Calculations on IrTiAs in P-62m with DFT-LDA yield a density of states within about 0.2 eV of the Fermi level of 0.825 states/eV per atom.
With HSE06 hybrid DFT, we obtain for CsRb3Cl8 in Cm (on the lattice of CsRb3Br8) a calculated smallest direct gap of 3.494 eV.
Calculations on Mn2B2Si in Cmmm (under biaxial strain of -2.4% in the (001) plane) with r2SCAN meta-GGA yield a density of states within about 0.2 eV of the Fermi level of 0.403 states/eV per atom, an energy relative to the unstrained cell of 21.66 meV/atom and a mean in-plane stress, positive in tension of -17.55 GPa.
Calculations on B6P2AsSb3 in P3m1 with r2SCAN meta-GGA (remark: doubtful: the gap is so narrow that the bands may be inverted) yield a mean electron effective mass of 0.38 electron masses.